a-HfO2 (6.7 OH/nm²), 1-octanethiol adsorbed, simulation cell cross-section 2.39 nm² | transition-state theory on r²SCAN+rVV10 (remark: not checked against measurements; one patch of a glass that a learned potential made) | Arrhenius activation energy for molecular desorption (250 °C) 1.42 eV | base-10 logarithm of the Arrhenius A factor for non-dissociative desorption in s⁻¹ at 250 °C 19.5 | common logarithm of k_des in s⁻¹ for the molecularly adsorbed species leaving intact at 150 °C 2.5 | common logarithm of k_des in s⁻¹ for the molecularly adsorbed species leaving intact at 250 °C 5.8 | common logarithm of k_des in s⁻¹ for the molecularly adsorbed species leaving intact at 350 °C 8.0 | common logarithm of k_des in s⁻¹ for the molecularly adsorbed species leaving intact at 450 °C 9.6
bare C54-TiSi2(001), reaction C3H9Si* → CH3* + C2H6Si* at a full inhibitor layer of (dimethylamino)trimethylsilane (bound by SiMe3(NMe2) → SiC3H9* + C2H6N*; 1.3 per nm²), 1.57 nm² cell | transition-state theory on r²SCAN+rVV10 (remark: this method missed its lab check on layers' densities and losses; the products may lie far above their lowest places; the slab has a lower form; with estimated vibrations) | log10(k_rev/s⁻¹) at 250 °C 9.0
clean W(110), reaction Mo(MeCp)(CO)2(NO) → O* + C8H7MoNO2* (Mo(MeCp)(CO)2(NO) = dicarbonyl(methylcyclopentadienyl)(nitrosyl)molybdenum) at a full inhibitor layer of butanethiol (bound by BuSH → C4H9S* + ½ H2; 6.1 per nm²), less one molecule per cell,, cell footprint 1.48 nm², gas pressure set to 10 Pa | transition-state theory on rev-vdW-DF2//r²SCAN+rVV10 (remark: not checked against measurements; a spectator ligand has slipped on or left its metal; from a constrained structure, not a true saddle; the inhibitors move aside, over an unknown barrier; the reference layer relaxed to a lower form; the top may be a constrained point on the way into the layer; with estimated vibrations) | log10 of the net rate per site in s⁻¹ at 150 °C, ignoring competing reactions -21.2 | log10 of the net rate per site in s⁻¹ at 250 °C, ignoring competing reactions -17.5 | log10 of the net rate per site in s⁻¹ at 350 °C, ignoring competing reactions -15.0
methylated a-SiO2 (SiOCH model) with 2.8 Si-CH3 and 1.4 OH per nm², reaction Ru(tmm)(CO)3 → Ru(tmm)(CO)2* + CO (Ru(tmm)(CO)3 = tricarbonyl(trimethylenemethane)ruthenium) at a full inhibitor layer of bis(dimethylamino)dimethylsilane (bound by SiMe2(NMe2)2 + H* → SiC4H12N* + C2H7N; 0.7 per nm²), cell footprint 1.45 nm², gas pressure set to 10 Pa | transition-state theory on optB88-vdW//r²SCAN+rVV10 (remark: not checked against measurements; a spectator ligand has slipped on or left its metal; from a constrained structure, not a true saddle; one patch of a glass that a learned potential made; the constraint may raise the top; the slab may have a lower form; the true top may be higher; with estimated vibrations) | log10 of the net rate per site in s⁻¹ at 150 °C, ignoring competing reactions -19.8 | log10 of the net rate per site in s⁻¹ at 250 °C, ignoring competing reactions -16.1 | log10 of the net rate per site in s⁻¹ at 350 °C, ignoring competing reactions -13.6
clean Ru(0001), reaction C3H8N* + H2O → NMe3 + OH* at a full inhibitor layer of trimethylamine (bound by NMe3 → C3H8N* + ½ H2; 3.2 per nm²), simulation cell cross-section 1.57 nm² | optB88-vdW//r²SCAN+rVV10 (remark: r2SCAN+rVV10 missed its lab check on layers' densities and losses; includes a rearrangement of the surface) | reaction barrier from the adsorbed state 0.95 eV
pristine TiN(100), reaction C12H28NSi* → CH3* + C11H25NSi* at a full inhibitor layer of (dimethylamino)dimethyl(octyl)silane (bound by SiMe2(nOct)(NMe2) → SiC12H28N* + ½ H2; 1.1 per nm²), simulation cell cross-section 1.78 nm² | transition-state theory on rev-vdW-DF2//r²SCAN+rVV10 (remark: r2SCAN+rVV10 missed its lab check on layers' densities and losses; a higher saddle may lie on the way; the saddle may be that of another motion; with estimated vibrations) | Arrhenius parameter E_a for the forward rate constant at 250 °C 1.95 eV | log10[k₊ (s⁻¹)] for the forward reaction at 250 °C -5.8 | log10 of the forward turnover frequency in s⁻¹ at 250 °C, neglecting the reverse reaction -5.8
clean Cu(110), MoCl5 adsorbed on a full inhibitor layer of butanethiol (bound by BuSH → C4H9S* + ½ H2; 5.6 per nm²), simulation cell cross-section 1.08 nm² | transition-state theory on r²SCAN+rVV10 (remark: not checked against measurements; the adsorbed precursor has a lower state, perhaps behind a barrier; the adsorbed precursor is ionized, so this holds only at about one per cell; with estimated vibrations) | base-10 logarithm of the Arrhenius A factor for non-dissociative desorption in s⁻¹ at 400 °C 16.8
a-Al2O3 (7.2 OH/nm²), reaction O-H* + MoCl5 → O-MoCl4* + HCl at a full inhibitor layer of (dimethylamino)dimethyl(3,3,3-trifluoropropyl)silane (bound by SiMe2(C2H4CF3)(NMe2) + H* → SiC5H10F3* + C2H7N; 1.8 per nm²), cell footprint 1.11 nm², gas pressure set to 10 Pa | transition-state theory on optB88-vdW//r²SCAN+rVV10 (remark: not checked against measurements; an unconfirmed saddle; one patch of a glass that a learned potential made; the slab has a lower form; with estimated vibrations) | log10 of the net rate per site in s⁻¹ at 250 °C, ignoring competing reactions -4.8 | log10 of the net rate per site in s⁻¹ at 400 °C, ignoring competing reactions -4.2 | log10 of the net rate per site in s⁻¹ at 550 °C, ignoring competing reactions -3.8
model ruthenium native oxide, disordered RuO2 on Ru(0001), OH density 3.8 per nm², reaction hexyne → C6H10* (in which its C bonds to the surface's O; hexyne = 3-hexyne), simulation cell cross-section 1.57 nm² | r²SCAN+rVV10 (remark: this method missed its lab check on barriers; one patch of a glass that a learned potential made) | reaction barrier from the adsorbed state 1.18 eV | transition-state level, with the zero of energy at the separated reactants -0.22 eV
bare Cu(111) versus hydroxylated wurtzite ZnO(0001), with 5.6 bridging OH per nm², initial uptake of (cyclopentadienyl)tris(dimethylamido)hafnium with no inhibitor, precursor partial pressure 10 Pa | transition-state theory on r²SCAN+rVV10 (no better than guessing on published processes) (remark: this method missed its lab check on sticking probabilities; first steps on ideal surfaces, not a film's selectivity; this approach missed its lab check on selectivity; uptake on Cu(111) may be too high) | log10 of the uptake rate ratio of Cu(111) to ZnO at 150 °C 0.0 | log10 of the uptake rate ratio of Cu(111) to ZnO at 250 °C -0.1 | log10 of the uptake rate ratio of Cu(111) to ZnO at 350 °C -0.8
(2×1) oxygen-covered Mo(110) surface (½ ML in threefold sites), reaction MoO2Cl2 → MoO2Cl* + Cl* at a full inhibitor layer of (dimethylamino)trimethylsilane (bound by SiMe3(NMe2) → SiC3H9* + C2H6N*; 1.1 per nm²), cell footprint 1.82 nm², gas pressure set to 10 Pa | transition-state theory on r²SCAN+rVV10 (remark: not checked against measurements; from a constrained structure, not a true saddle; the inhibitors move aside, over an unknown barrier; with estimated vibrations) | Arrhenius activation energy of the reaction from the adsorbed state at 400 °C 0.11 eV | log10 of the prefactor of the reaction from the adsorbed state in s⁻¹ at 400 °C 13.2 | log10 of the first-order rate constant for reaction of the adsorbed species, in s⁻¹, at 400 °C 12.4 | log10(k_rev/s⁻¹) at 400 °C 12.6 | log10 of the forward turnover frequency in s⁻¹ at 400 °C, neglecting the reverse reaction 4.2
Si(100)-(2×1):Cl with one Cl per dimer atom, MoCl5 adsorbed, cell footprint 1.18 nm², gas pressure set to 10 Pa | transition-state theory on optB88-vdW//r²SCAN+rVV10 (remark: not checked against measurements) | lg θ_eq for molecular adsorption at 250 °C, with no reactions considered -8.5
β-Si3N4(0001) with 6.0 OH and 6.0 NH per nm², carrying the product of Mo(cht)(CO)3 → Mo(cht)(CO)2* + CO, reaction Mo(cht)(CO)2* + H2 → Mo(cht)(CO)2(H2) (which leaves the surface), 1.50 nm² cell | ωB97M-V//r²SCAN+rVV10 (remark: not checked against measurements; the precursor's own reaction is doubtful; the slab has a lower form) | reaction barrier from the adsorbed state 0.64 eV | transition-state level, with the zero of energy at the separated reactants 0.55 eV | reaction energy to the adsorbed products, relative to the separated reactants -0.04 eV | energy of the separated products relative to the separated reactants 0.71 eV | energy of desorption of the volatile product 0.75 eV
Cu2O(100) with 5.6 bridging OH per nm² (a model of copper's native oxide), carrying the product of O-H* + Mo(MeCp)(CO)2(NO) → O-Mo(CO)2(NO)* + MeCpH, H2 adsorbed, simulation cell cross-section 1.43 nm² | r²SCAN+rVV10 (remark: not checked against measurements) | adsorption energy of the intact molecule, negative when bound -0.09 eV
amorphous MoO3 with 4.1 OH per nm² (a model of molybdenum's native oxide), reaction O-H* + Ru(EtCp)2 → O-Ru(EtCp)* + EtCpH (Ru(EtCp)2 = bis(ethylcyclopentadienyl)ruthenium) at a full inhibitor layer of (dimethylamino)trimethylsilane (bound by SiMe3(NMe2) + H* → SiC3H9* + C2H7N; 2.7 per nm²), less one molecule per cell,, 1.46 nm² cell | optB88-vdW//r²SCAN+rVV10 (remark: not checked against measurements; a lower path may exist; from a constrained structure, not a true saddle; one patch of a glass that a learned potential made) | transition-state level, with the zero of energy at the separated reactants 0.78 eV | reaction barrier from the adsorbed state 2.30 eV | change in transition-state energy due to the inhibitor (inhibited − uninhibited, most favorable site on each) 1.15 eV